{"formula": "HfO2", "sg": "#29", "case": "O_i, charge -1, spin 1/2, about C1 symmetry, nucleus: Hf with 7 O at 2.05 to 2.21 Å, 2.07 Å from the atom with the most spin", "xc": "r2SCAN on HSE06 geometries", "remark": "this charge is never the stable one; the electron may be partly the host's own; the isotropic part lacks core polarization", "isotropic component of the ¹⁷⁷Hf hyperfine tensor [MHz]": -11.1, "axial hyperfine constant b of hafnium-177 with A∥ = a + 2b [MHz]": -0.43}